{"formula": "vulcanite CuTe", "sg": "Pmmn", "case": "sheet, 4 layers", "xc": "rVV10", "density of states within about 0.2 eV of the Fermi level [states/eV per atom]": 0.431}